HSE06 predicts that KScTe2 in P3m1 has a calculated band gap of 1.8 eV. r2SCAN+rVV10 gives CuSe3Br in Pmna a calculated Kane energy of the transition across the least direct gap of 0.00 eV. r2SCAN+rVV10 gives Hf2TiGeO8 in I-4 a magnetic moment of 0.0 μB per atom. HSE06 gives FrLaO2 in P63/mmc a static dielectric constant of 24.